Simulation summary

- CO_ads → C_ads + O_ads on Mo(110) (I precoverage = 6.2 nm⁻²), 1.12 nm² cell: harmonic transition-state theory on RPBE//rev-vdW-DF2 (remark: the barrier may be too high, as the path starts above the reactants' lowest state; any barrier to entering the layer is left out) log10 of the reaction probability per collision from the gas (300 °C, if the layer doesn't block it) -7.9